Computed values

PBEsol run on TaK3S2Se2 [No. 42], at the lattice parameters of Rb3TaS2Se2 finished: calculated smallest direct gap = 2.276 eV